DFT results

Formula  System  Method  Remark  Result
thermal ALD of Ir on Ir(111) from Ir(acetylacetonate)(CO)₂, followed by N₂O  doses: 10 Pa for 2 s then 100 Pa for 10 s, with 5 s purges, acac: acetylacetonate  a mean-field microkinetic model on rev-vdW-DF2 (worse than guessing on published processes)  this model missed its lab check; the model has no sink for the precursor's carbon, so any that stays limits growth; self-limited growth  net Ir loading per cycle at T = 300 °C 3.9 atoms/nm²
Ir(CH₂CHCH₂)(CO)₃/Si₂H₆ thermal ALD process for IrSi on Si-terminated IrSi(011) (b < a < c)  doses: 10 Pa for 2 s then 100 Pa for 10 s, with 5 s purges  a mean-field microkinetic model on rev-vdW-DF2 (worse than guessing on published processes)  this model missed its lab check; growth from the precursor alone may be false; the model has no sink for the precursor's carbon, so any that stays limits growth; unlimited, CVD-like growth from an endless supply of gas, off the film's composition, with solid C favoured  net Ir loading per cycle at T = 300 °C 8.8 atoms/nm²; net Si loading per cycle at T = 300 °C 15 atoms/nm²; net Ir loading per cycle at T = 400 °C 600 atoms/nm²; net Si loading per cycle at T = 400 °C 1000 atoms/nm²